Simulation summary

PBEsol predicts that RuCuCo₂Al₄ [I4/mmm] has a lowest zone-center optical phonon frequency (negative if imaginary) of 148.1 cm⁻¹.
MEAM (force field) predicts that TiNi₃ [Pmmn] (remark: without LO-TO splitting) has a top zone-centre optical mode of 313 cm⁻¹.